Formula, Space group, Case, Theory, Remark, Highest-frequency Γ mode without LO–TO splitting [1/cm]
LiBeP, "P-6m2, No. 187", -, DFT-PBEsol, without LO-TO splitting, 648
InGa5NPAs4, Pmm2, -, MACE-MPA-0 (machine-learned potential), without LO-TO splitting, 479
Ti, P6/mmm, -0.75% uniaxial strain along [0001], MEAM (force field), without LO-TO splitting, 253
KAlSbH, R3m, -1% biaxial strain in the (0001) plane, DFT (r2SCAN), without LO-TO splitting, 1605
Cu₂HgTiSe₄, "I-42m, No. 121", -, PET-OMat-S (machine-learned potential), without LO-TO splitting, 312
ordered Hf₀.₅Ti₀.₅Mo₃, "Cmmm, No. 65", -, MACE-MPA-0 (machine-learned potential), without LO-TO splitting, 254
AlB2-type vanadium diboride, "P6/mmm, No. 191", "[0001], [1-100] shear strain component = +4.5%", PET-MAD-S 1.6 (machine-learned potential), without LO-TO splitting, 906
VGa, "Cmcm, No. 63", -, GAM, without LO-TO splitting, 328
CaRuRhP₂, "I-4m2, No. 119", -, hybrid DFT (HSE06), without LO-TO splitting, 426
Nb₉Fe₂Ru, "C2/m, No. 12", -1% equibiaxial strain in (001), DFT-PBEsol, without LO-TO splitting, 277
YScTi, "I4mm, No. 107", -, SevenNet-l3i5 (machine-learned potential), without LO-TO splitting, 211
Cs₂KCuF₆ double perovskite, -, "-2.4% biaxial strain in (111), no Poisson relaxation", MACE-MPA-0 (machine-learned potential), without LO-TO splitting, 465
PbMgSe₂, "R3m, No. 160", -, r2SCAN+rVV10, without LO-TO splitting, 279
ZrNiCuIn, "F-43m, No. 216", -, DFT (r2SCAN), without LO-TO splitting, 199
PdP₂O₆, "Pmna, No. 53", -, hybrid DFT (HSE06), without LO-TO splitting, 1229
NaB2NbO6, R-3, -, MACE-MPA-0 (machine-learned potential), without LO-TO splitting, 1155